Nb$_{4}$InAlC$_{2}$ [P$\bar{6}$m2] was studied in r2SCAN meta-GGA, where its volume equals 15 Å³/atom.